DFT results

Formula & Method & Remark & Result \\
\hline
single-atom Al adsorbate on free-standing puckered GeS monolayer & HSE06 hybrid DFT & the same atoms are lower as another defect; not checked against measurements & E_f(q = 0), μ_Al = μ(fcc Al) 1.78 eV \\
adsorbed Cr atom (Cr_ad) on free-standing monolayer 1T-SnS₂ & HSE06 hybrid DFT & the adatom has sunk in, nearly as a split interstitial; a hybrid suits the metal reservoir poorly; not checked against measurements & formation energy for charge state q = 0, with μ_Cr from body-centered cubic Cr 0.20 eV \\
F replacing one S atom in an isolated Janus MoSSe monolayer of 2H type & rev-vdW-DF2 & not checked against measurements & E_form (neutral) relative to the isolated F₂ molecule and α-S -0.28 eV \\
Si on B's site beside an adatom of H in free-standing monolayer h-BN & rev-vdW-DF2 & depends on the cell's size; not checked against measurements & formation energy when neutral (from diamond-structure Si, H2 gas and α-B) 1.30 eV \\